| Crystal | Space group | Case | Functional | Result |
|---|---|---|---|---|
| GaCdPSe | R3m, rhombohedral | - | DFT (r2SCAN) | elastic constant C13 40.06 GPa; elastic constant C33 145.0 GPa; elastic constant C44 26.73 GPa; Poisson's ratio (Hill average) 0.293; longitudinal speed of sound in a polycrystal 4.637 km/s; transverse speed of sound in a polycrystal 2.508 km/s |
| magnesium tin selenide (Mg2SnSe4) | I-42m, tetragonal | - | DFT-PBEsol | elastic constant C13 23.83 GPa; elastic constant C33 35.01 GPa; elastic constant C44 19.56 GPa; Poisson's ratio (Hill average) 0.307; longitudinal speed of sound in a polycrystal 3.093 km/s; transverse speed of sound in a polycrystal 1.632 km/s |
| Nb2WMo | P4/mmm | - | DFT (r2SCAN) | elastic constant C13 154.7 GPa; elastic constant C33 390.1 GPa; elastic constant C44 54.33 GPa; Poisson's ratio (Hill average) 0.352; longitudinal speed of sound in a polycrystal 5.415 km/s; transverse speed of sound in a polycrystal 2.587 km/s |
| Sr4Sb2O | I4mm | - | DFT-PBEsol | elastic constant C13 26.25 GPa; elastic constant C33 55.27 GPa; elastic constant C44 24.69 GPa; Poisson's ratio (Hill average) 0.236; longitudinal speed of sound in a polycrystal 4.022 km/s; transverse speed of sound in a polycrystal 2.364 km/s |
| magnesium cadmium mercury sulfide (MgCd2HgS4) | P3m1, trigonal | - | DFT (r2SCAN) | elastic constant C13 43.74 GPa; elastic constant C33 94.23 GPa; elastic constant C44 14.68 GPa; Poisson's ratio (Hill average) 0.370; longitudinal speed of sound in a polycrystal 4.142 km/s; transverse speed of sound in a polycrystal 1.880 km/s |
| Ni2Co2GeSi | P4mm, tetragonal | cell parameters taken from Pt2Ni2GeSi | DFT (r2SCAN) | elastic constant C13 75.63 GPa; elastic constant C33 208.5 GPa; elastic constant C44 50.85 GPa; largest spin moment on one atom 1.314 μB; Poisson's ratio (Hill average) 0.300; longitudinal speed of sound in a polycrystal 4.744 km/s |
| ZnCd3S2Te2 | R3m, rhombohedral | - | DFT (r2SCAN) | elastic constant C13 33.68 GPa; elastic constant C33 88.62 GPa; elastic constant C44 13.91 GPa; Poisson's ratio (Hill average) 0.345; longitudinal speed of sound in a polycrystal 3.756 km/s; transverse speed of sound in a polycrystal 1.827 km/s |
| manganese cobalt germanide (MnCo4Ge6) | I-42m, tetragonal | - | DFT (r2SCAN) | elastic constant C13 89.94 GPa; elastic constant C33 267.8 GPa; elastic constant C44 85.67 GPa; largest spin moment on one atom 4.363 μB; Poisson's ratio (Hill average) 0.286; longitudinal speed of sound in a polycrystal 5.646 km/s |
| Sr5Bi2OSe | P4/mmm | - | SG4 | elastic constant C13 20.28 GPa; elastic constant C33 80.57 GPa; elastic constant C44 20.87 GPa; Poisson's ratio (Hill average) 0.234; longitudinal speed of sound in a polycrystal 3.681 km/s; transverse speed of sound in a polycrystal 2.169 km/s |
| Ni4Cu5 | I4/mmm | - | DFT (r2SCAN) | elastic constant C13 153.8 GPa; elastic constant C33 237.1 GPa; elastic constant C44 107.5 GPa; largest spin moment on one atom 0.472 μB; Poisson's ratio (Hill average) 0.328; longitudinal speed of sound in a polycrystal 5.476 km/s |
| Sn2TeO6 | P-31m, trigonal | - | r2SCAN+D3(BJ) | elastic constant C13 17.34 GPa; elastic constant C33 35.19 GPa; elastic constant C44 8.28 GPa; Poisson's ratio (Hill average) 0.266 |
| yttrium cobalt antimonide (Y2Co5Sb2) | P4/mmm, tetragonal | - | DFT (LDA) | elastic constant C13 119.4 GPa; elastic constant C33 188.0 GPa; elastic constant C44 35.40 GPa; largest spin moment on one atom 1.273 μB; magnetocrystalline anisotropy (positive for an easy axis) -0.019 meV/atom; magnetocrystalline anisotropy per volume (positive for an easy axis) -0.187 MJ/m³ |
| GaInLu2C2O2 | P3m1, trigonal | - | DFT (r2SCAN) | elastic constant C13 91.13 GPa; elastic constant C33 272.9 GPa; elastic constant C44 65.23 GPa; Poisson's ratio (Hill average) 0.264; longitudinal speed of sound in a polycrystal 5.577 km/s; transverse speed of sound in a polycrystal 3.158 km/s |
| MgPt2Al intermetallic | P4/mmm, tetragonal | - | DFT-PBEsol | elastic constant C13 131.6 GPa; elastic constant C33 220.4 GPa; elastic constant C44 82.61 GPa; Poisson's ratio (Hill average) 0.312; longitudinal speed of sound in a polycrystal 4.518 km/s; transverse speed of sound in a polycrystal 2.359 km/s |
| lutetium carbide (Lu2C) | R-3m, rhombohedral | cell parameters taken from Y2C | DFT (r2SCAN) | elastic constant C13 2.64 GPa; elastic constant C33 78.77 GPa; elastic constant C44 16.00 GPa; Poisson's ratio (Hill average) 0.204; longitudinal speed of sound in a polycrystal 3.250 km/s; transverse speed of sound in a polycrystal 1.981 km/s |
| NbCu2 intermetallic | P6/mmm, hexagonal | - | DFT-PBEsol | elastic constant C13 99.17 GPa; elastic constant C33 371.5 GPa; elastic constant C44 63.80 GPa; Poisson's ratio (Hill average) 0.290; longitudinal speed of sound in a polycrystal 5.784 km/s; transverse speed of sound in a polycrystal 3.146 km/s |
| Mg5PbSSe5 | R3 | - | DFT-PBEsol | elastic constant C13 34.21 GPa; elastic constant C33 46.58 GPa; elastic constant C44 13.65 GPa; Poisson's ratio (Hill average) 0.379; longitudinal speed of sound in a polycrystal 3.850 km/s; transverse speed of sound in a polycrystal 1.699 km/s |
| cadmium lead selenide (CdPb4Se5) | I4/mmm, tetragonal | - | DFT (r2SCAN) | elastic constant C13 14.12 GPa; elastic constant C33 111.1 GPa; elastic constant C44 13.36 GPa; Poisson's ratio (Hill average) 0.274; longitudinal speed of sound in a polycrystal 3.205 km/s; transverse speed of sound in a polycrystal 1.787 km/s |
| ULa2O6 | P-3m1 | - | DFT-PBEsol | elastic constant C13 97.42 GPa; elastic constant C33 184.6 GPa; elastic constant C44 73.82 GPa; Poisson's ratio (Hill average) 0.335; longitudinal speed of sound in a polycrystal 5.208 km/s; transverse speed of sound in a polycrystal 2.596 km/s |
| KHBr2 | I4/mcm, tetragonal | - | BEEF-vdW | elastic constant C13 5.52 GPa; elastic constant C33 17.49 GPa; elastic constant C44 4.51 GPa; Poisson's ratio (Hill average) 0.272; longitudinal speed of sound in a polycrystal 2.708 km/s; transverse speed of sound in a polycrystal 1.517 km/s |
| Sr2SbI | R-3m, rhombohedral | - | DFT (r2SCAN) | elastic constant C13 14.53 GPa; elastic constant C33 33.52 GPa; elastic constant C44 14.16 GPa; Poisson's ratio (Hill average) 0.248; longitudinal speed of sound in a polycrystal 3.153 km/s; transverse speed of sound in a polycrystal 1.826 km/s |
| IrCo2PdGa4 intermetallic | R-3m, rhombohedral | - | DFT (r2SCAN) | elastic constant C13 116.9 GPa; elastic constant C33 291.3 GPa; elastic constant C44 54.34 GPa; largest spin moment on one atom 1.246 μB; Poisson's ratio (Hill average) 0.339; longitudinal speed of sound in a polycrystal 4.834 km/s |
| Y2S2Te | P-3m1, trigonal | - | DFT-PBEsol | elastic constant C13 49.02 GPa; elastic constant C33 96.02 GPa; elastic constant C44 39.72 GPa; Poisson's ratio (Hill average) 0.333; longitudinal speed of sound in a polycrystal 4.558 km/s; transverse speed of sound in a polycrystal 2.279 km/s |
| rubidium potassium lead arsenide (RbKPb2As2) | P3m1, trigonal | - | DFT-PBEsol | elastic constant C13 14.28 GPa; elastic constant C33 29.93 GPa; elastic constant C44 13.32 GPa; Poisson's ratio (Hill average) 0.258; longitudinal speed of sound in a polycrystal 2.668 km/s; transverse speed of sound in a polycrystal 1.523 km/s |